Compound, Symmetry, System, Theory, Substitution energy [eV]
TiO, Pm-3m, "substitutional nitrogen impurity at the oxygen site, 1/12 substitution", PBE, 3.1